Calculated properties

| Compound | Method | d(Al–H) at the transition state for the bond being cleaved [Å] | Magnitude of the imaginary frequency at the transition state in the rigid-slab approximation [cm^-1] | Q_ads^TS (Bader, net) [e] | Zero-point energy contribution to the forward activation barrier [eV] |
|---|---|---|---|---|---|
| reaction AlH(N(CH3)3)* → Al(N(CH3)3)* + H* on Al-terminated D023-ZrAl3(110) | rev-vdW-DF2 | 2.85 | 50 | -0.56 | -0.03 |